{"compound": "HfMoCo4", "space_group": "F-43m", "method": "DFT (r2SCAN)", "total DOS at the Fermi energy calculated with SOC [per eV per atom]": 0.89}
{"compound": "La2SeSF2", "space_group": "P4mm", "method": "DFT (r2SCAN)", "bandgap pressure coefficient α_P [meV/GPa]": -20.1, "computed dE_g/d ln V [eV]": 1.86, "computed volume deformation potential of the minimum direct band gap [eV]": 1.92, "bulk modulus (K) [GPa]": 92.6}
{"compound": "Pd2V2O7", "space_group": "C2/c", "method": "hybrid DFT (HSE06)", "computed direct gap E_g^dir [eV]": 2.70, "computed band gap with SOC [eV]": 2.64}
{"compound": "Mg2Ag2Zn3", "space_group": "C2/m", "method": "DFT (r2SCAN)", "volume-specific absorption cross-section σ_abs/V of a small sphere in H₂O (400–700 nm) [μm²/μm³]": 13, "volume-specific absorption cross-section σ_abs/V of a small sphere in H₂O (700–1350 nm) [μm²/μm³]": 2.5}